Simulation summary

At the LDA level, W4S3Se5 (space group Cm) (+1.5% biaxial strain in the (100) plane, other dimensions held) shows a hole conductivity effective mass (directional harmonic mean) of 0.690 m₀.
According to PBE, Ga2AlPAs2 (space group I-4m2) (remark: doubtful) has a static k value of 13.8.